Computed values

MACE-MPA-0 (machine-learned potential) run on RuCoNi (I4mm) finished: incompressibility = 227 GPa